a-InGaZnO4 at a low density of 4.75 g/cm³, O atom (bonded to 2 Ga and 1 Zn; 3.79 Å from the defect) at interstitial H (charge -1; as a hydroxyl; nearest metals Zn at 2.5 Å, In at 2.8 Å, Ga at 2.9 Å, In at 2.9 Å and Ga at 3.5 Å)
functional: r²SCAN
remark: not checked against measurements; a learned potential made the glass; it may ionize in a larger cell; metals trap two of the electrons, and in HSE06 such forms are almost never as stable as charge +1; includes a lasting rearrangement of the glass; without the cell's charged background, about 0.2 eV higher per unit of positive charge; with the core hole its sign may differ
initial-state chemical shift of the O 1s binding energy from its mean in the defect-free film: 0.20 eV
initial-state chemical shift of the O 1s XPS binding energy from the same atom's defect-free value: 0.14 eV

amorphous In-Ga-Zn oxide (In:Ga:Zn = 2:1:2), O atom (bonded to 1 In and 2 Zn; to 2 In and 1 Zn without the defect; 3.91 Å from the defect) at an O vacancy holding one H (charge -1; as H on metal; the missing O was bonded to 1 In, 1 Ga and 1 Zn; nearest metals Ga at 1.8 Å, Zn at 2.0 Å, In at 2.5 Å, Zn at 3.0 Å and Zn at 3.3 Å)
functional: r²SCAN
remark: not checked against measurements; a learned potential made the glass; it may ionize in a larger cell; metals trap two of the electrons, and in HSE06 such forms are almost never as stable as charge +1; includes a lasting rearrangement of the glass; without the cell's charged background, about 0.2 eV higher per unit of positive charge; with the core hole its sign may differ
initial-state chemical shift of the O 1s binding energy from its mean in the defect-free film: -0.60 eV
initial-state chemical shift of the O 1s XPS binding energy from the same atom's defect-free value: -0.43 eV

a-GaZnO (Ga:Zn = 1:2), O atom (bonded to 1 Ga and 3 Zn; to 1 Ga and 2 Zn without the defect; 3.07 Å from the defect) at an O vacancy (charge +2; the missing O was bonded to 2 Ga and 2 Zn; nearest metals Ga at 2.1 Å, Zn at 2.4 Å, Zn at 2.8 Å, Ga at 3.0 Å and Zn at 3.4 Å)
functional: r²SCAN
remark: not checked against measurements; a learned potential made the glass; includes a lasting rearrangement of the glass; without the cell's charged background, about 0.2 eV higher per unit of positive charge; with the core hole its sign may differ
initial-state chemical shift of the O 1s binding energy from its mean in the defect-free film: 0.53 eV
initial-state chemical shift of the O 1s XPS binding energy from the same atom's defect-free value: 0.70 eV

amorphous In-Ga-Zn-O (In:Ga:Zn = 4:1:1), O atom (bonded to 3 In and 1 Zn; 2.60 Å from the defect) at an O vacancy holding two H (charge +2; as one H on metal and a hydroxyl; the missing O was bonded to 3 In and 1 Zn; nearest metals Zn at 1.9 Å, In at 2.1 Å, In at 2.2 Å, In at 2.4 Å and In at 3.6 Å)
functional: r²SCAN
remark: not checked against measurements; a learned potential made the glass; without the cell's charged background, about 0.2 eV higher per unit of positive charge; with the core hole its sign may differ
initial-state chemical shift of the O 1s binding energy from its mean in the defect-free film: 0.19 eV
initial-state chemical shift of the O 1s XPS binding energy from the same atom's defect-free value: 0.35 eV

amorphous In-Ga-Zn-O (In:Ga:Zn = 3:1:1), O atom (bonded to 3 In and 1 Zn; 2.72 Å from the defect) at an O vacancy holding one H (charge +1; as H on metal; the missing O was bonded to 3 In and 1 Ga; nearest metals Ga at 1.7 Å, In at 2.3 Å, In at 2.6 Å, In at 2.7 Å and In at 3.3 Å)
functional: r²SCAN
remark: not checked against measurements; a learned potential made the glass; without the cell's charged background, about 0.2 eV higher per unit of positive charge; with the core hole its sign may differ
initial-state chemical shift of the O 1s binding energy from its mean in the defect-free film: 0.43 eV
initial-state chemical shift of the O 1s XPS binding energy from the same atom's defect-free value: 0.23 eV

amorphous In-Ga-Zn-O (In:Ga:Zn = 1:2:1), O atom (bonded to 2 In and 1 Ga; 2.72 Å from the defect) at an O vacancy (charge +2; the missing O was bonded to 1 In and 2 Ga; nearest metals Ga at 2.1 Å, In at 2.4 Å, Ga at 2.5 Å, Ga at 3.2 Å and Ga at 3.4 Å)
functional: r²SCAN
remark: not checked against measurements; a learned potential made the glass; without the cell's charged background, about 0.2 eV higher per unit of positive charge; with the core hole its sign may differ
initial-state chemical shift of the O 1s binding energy from its mean in the defect-free film: -0.04 eV
initial-state chemical shift of the O 1s XPS binding energy from the same atom's defect-free value: 0.51 eV

amorphous In-Ga-Zn-O (In:Ga:Zn = 1:1:4), O atom (bonded to 1 In and 3 Zn; 3.12 Å from the defect) at interstitial H (charge -1; as a hydroxyl; nearest metals Zn at 2.2 Å, Zn at 2.7 Å, In at 2.7 Å, Zn at 2.7 Å and Zn at 2.8 Å)
functional: r²SCAN
remark: not checked against measurements; a learned potential made the glass; it may ionize in a larger cell; metals trap two of the electrons, and in HSE06 such forms are almost never as stable as charge +1; without the cell's charged background, about 0.2 eV higher per unit of positive charge; with the core hole its sign may differ
initial-state chemical shift of the O 1s binding energy from its mean in the defect-free film: 0.17 eV
initial-state chemical shift of the O 1s XPS binding energy from the same atom's defect-free value: 0.09 eV

a-Ga2O3, O atom (bonded to 3 Ga; to 4 Ga without the defect; 2.68 Å from the defect) at interstitial H (charge -1; as a hydroxyl; nearest metals Ga at 2.4 Å, Ga at 2.5 Å, Ga at 2.5 Å, Ga at 2.6 Å and Ga at 2.7 Å)
functional: r²SCAN
remark: not checked against measurements; a learned potential made the glass; metals trap two of the electrons, and in HSE06 such forms are almost never as stable as charge +1; includes a lasting rearrangement of the glass; without the cell's charged background, about 0.2 eV higher per unit of positive charge; with the core hole its sign may differ
initial-state chemical shift of the O 1s binding energy from its mean in the defect-free film: 0.13 eV
initial-state chemical shift of the O 1s XPS binding energy from the same atom's defect-free value: 0.07 eV

amorphous In-Ga-Zn-O (In:Ga:Zn = 1:3:2), O atom (bonded to 2 Ga and 1 Zn; 2.74 Å from the defect) at an O vacancy (charge 0; the missing O was bonded to 1 In and 3 Ga; nearest metals Ga at 1.4 Å, Ga at 1.5 Å, Ga at 2.4 Å, In at 2.4 Å and Ga at 3.2 Å)
functional: r²SCAN
remark: not checked against measurements; a learned potential made the glass; with the core hole its sign may differ
initial-state chemical shift of the O 1s binding energy from its mean in the defect-free film: 0.08 eV
initial-state chemical shift of the O 1s XPS binding energy from the same atom's defect-free value: 0.20 eV

a-InGaO (In:Ga = 1:1), O atom (of a hydroxyl; neighbours Ga at 1.90 Å (which has 4 O), In at 2.28 Å (6 O), In at 2.56 Å (7 O); H at 0.979 Å; 0.98 Å from the defect) at interstitial H (charge +1; as a hydroxyl; nearest metals Ga at 2.4 Å, In at 2.7 Å, Ga at 3.0 Å, Ga at 3.0 Å and In at 3.1 Å)
functional: r²SCAN
remark: not checked against measurements; a learned potential made the glass; without the cell's charged background, about 0.2 eV higher per unit of positive charge; with the core hole its sign may differ
initial-state chemical shift of the O 1s binding energy from its mean in the defect-free film: 0.67 eV
initial-state chemical shift of the O 1s XPS binding energy from the same atom's defect-free value: 0.47 eV

amorphous In-Ga-Zn oxide (In:Ga:Zn = 2:1:1), O atom (bonded to 1 Ga and 3 Zn; 3.48 Å from the defect) at an O vacancy (charge +2; the missing O was bonded to 3 In and 1 Zn; nearest metals In at 2.1 Å, In at 2.4 Å, Zn at 2.5 Å, In at 2.8 Å and Zn at 3.1 Å)
functional: r²SCAN
remark: not checked against measurements; a learned potential made the glass; includes a lasting rearrangement of the glass; without the cell's charged background, about 0.2 eV higher per unit of positive charge; with the core hole its sign may differ
initial-state chemical shift of the O 1s binding energy from its mean in the defect-free film: -0.42 eV
initial-state chemical shift of the O 1s XPS binding energy from the same atom's defect-free value: -0.30 eV

amorphous In-Ga-Zn oxide (In:Ga:Zn = 10:1:1), O atom (bonded to 4 In; 2.64 Å from the defect) at interstitial H (charge -1; as H on metal; nearest metals In at 1.8 Å, In at 1.8 Å, In at 3.2 Å, In at 3.3 Å and In at 3.5 Å)
functional: r²SCAN
remark: not checked against measurements; a learned potential made the glass; usually not the lowest form at this charge; includes a lasting rearrangement of the glass; without the cell's charged background, about 0.2 eV higher per unit of positive charge; with the core hole its sign may differ
initial-state chemical shift of the O 1s binding energy from its mean in the defect-free film: -0.53 eV
initial-state chemical shift of the O 1s XPS binding energy from the same atom's defect-free value: -0.55 eV